compound  space group  functional  AFQMC correction to the cohesive energy [eV atom⁻¹]
ScBeON  Pca21, no. 29  AFQMC on cohesion (against r²SCAN)  -0.13
CuCaLiS2  P3m1, no. 156  AFQMC on cohesion (against r²SCAN)  -0.11
chalcopyrite BeSiAs2  -  AFQMC on cohesion (against r²SCAN+rVV10)  -0.14
MoLi4O5  P-1, no. 2  AFQMC on cohesion (against r²SCAN)  0.02
bromellite (BeO)  -  AFQMC on cohesion (against r²SCAN)  -0.11
BC6N  R3m, no. 160  AFQMC on cohesion (against r²SCAN)  0.01
BaCd2As2O8  R-3, no. 148  AFQMC on cohesion (against r²SCAN)  0.01
Y2Ti2O7  C2/m  AFQMC on cohesion (against r²SCAN)  -0.07
Ag3K3As2  R-3m, no. 166  AFQMC on cohesion (against r²SCAN+rVV10)  -0.21
Li5BO4  Pmmn  AFQMC on cohesion (against r²SCAN)  0.03
Ca2C3  C2/m  AFQMC on cohesion (against r²SCAN)  -0.25
BeCN2  Pnma, no. 62  AFQMC on cohesion (against r²SCAN)  -0.09